First-principles data

We ran BSE on r2SCAN on orthorhombic ClF8B (Amm2) and found that its Cl K-edge XLD is 1.97 Mb and its energy of the first Cl K-edge peak below the conduction band minimum (BSE) is 6.2 eV.
We ran BSE on r2SCAN on orthorhombic ClF3 (Pnma) and found that its Cl K-edge XLD is 1.89 Mb and its energy of the first Cl K-edge peak below the conduction band minimum (BSE) is 6.6 eV.
When orthorhombic ClF6B (Amm2) is calculated with BSE on r2SCAN, the Cl K-edge XLD is 2.05 Mb and the energy of the first Cl K-edge peak below the conduction band minimum (BSE) is 6.9 eV.
We ran BSE on r2SCAN on tetragonal SnCs2Cl4 (I4/mmm) and found that its Cl K-edge XLD is 0.25 Mb and its energy of the first Cl K-edge peak below the conduction band minimum (BSE) is 0.8 eV.